DFT results

formula; symmetry; method; K0 [GPa]
Li4SeO5; C2/c; r²SCAN; 75